## Np2PuS6 (Immm)
DFT (r2SCAN) results
hole mass (along b): 0.59 m_e
hole mass (along a): 3.3 m_e
hole mass (along c): 3.5 m_e

## CrSnIrO6 (P42nm)
r2SCAN+U results
hole mass (in the ab plane): 1.8 m_e
hole mass (along c): 12 m_e

## Li2BiNpSe4 (P2/m)
DFT (r2SCAN) results
hole mass (along b): 0.22 m_e
hole mass (at 7° from [101]): 3.1 m_e
hole mass (at 6° from [10−1]): 16 m_e

## C15H13ClN4O4 (P-1)
r2SCAN+rVV10 results
hole mass (along b): 1.6 m_e